r2SCAN+rVV10 gives GeNaS₄Sc (space group Pnma) a net magnetization of 0.00 μ_B/atom.